DFT results

formula & space group & case & functional & remark & result \\
\hline
rhombohedral Sn2S3Se & R-3m & - & PBEsol & - & elastic constant C44 24.17 GPa; Poisson's ratio (Voigt–Reuss–Hill average) 0.235; polycrystalline longitudinal sound velocity 3.933 km s⁻¹; aggregate shear-wave velocity V_S 2.313 km s⁻¹; Θ_D (elastic) 264.8 K \\
TaMoSe4 & Cm & sheet, 1 layer & PBE+D3(BJ) & - & D(E_F) 0.551 states/eV per atom \\
ThCr2Si2-type BaRh2As2 & I4/mmm & - & PBEsol & - & density of states within about 0.4 eV of the Fermi energy 0.650 states/eV per atom \\
BiSb3Se2Te4 & - & isolated sheet & PBEsol & - & cell parameter a 4.182 Å; b-axis length 7.251 Å; avg. NN distance r_NN 2.968 Å; distance between the outermost atomic planes 7.090 Å; average distance between Bi and its 6 nearest neighbours 3.032 Å \\
orthorhombic Ba3TaTi2O9 & Cmmm & V_Ba^{×} (site 1 of 2), 30-site supercell, all Δμ = 0 relative to the elemental phases & PET-OMAD-S (machine-learned potential) & - & ΔE_f 3.7 eV \\
cubic Al4SbP3 & P-43m & - & PBEsol & - & orientationally averaged effective hole mass (harmonic average) 0.278 m_0; largest normal-mode wavenumber at the simulation cell's Brillouin-zone center 405.1 cm⁻¹; mixing enthalpy with respect to F-43m AlSb and F-43m AlP 56.19 meV atom⁻¹ \\
tetragonal TiV2MoO10 & P4 & - & PBE & doubtful & c-axis lattice parameter 4.345 Å \\
monoclinic Cd2Zn3Se3Te2 & Cm & Bi_Se (next to 4 Zn), on 1 of 9 sublattice sites & PBEsol & doubtful & total spin moment per cell 0.376 μB; max. atomic spin moment m_s 0.081 μB \\